## Mg9Si5 (space group P63/m), Pb substituting for Mg (4-fold site), 1 in 18
r2SCAN+rVV10 results
ΔE_sub: 1.57 eV

## Ga5CoSr (space group P4/mmm), hafnium incorporated on the strontium sublattice, 1 out of 4
DFT (r2SCAN) results
ΔE_sub: -1.17 eV